Computed values

CaLa2Ir2 [P4/mbm], 193Ir Mössbauer spectrum
functional: r²SCAN
Mössbauer quadrupole splitting of iridium: 1.20 mm/s
zz component of the Ir electric-field-gradient tensor in its principal axis system: 7.24 ×10²¹ V/m²
EFG asymmetry parameter η at the Ir site: 0.67

monoclinic Ca2Pd2Au [C2/c], Au-197 Mossbauer data
functional: r²SCAN
Mössbauer quadrupole splitting of gold: -2.13 mm/s
zz component of the Au electric-field-gradient tensor in its principal axis system: -20.0 ×10²¹ V/m²
EFG asymmetry parameter η at the Au site: 0.08